PtNi2Sn4 (10-11) in R-3m (10.7 Å thin film) was studied in PET-OMat-S (machine-learned potential), where its E_surf equals 0.8 J m⁻².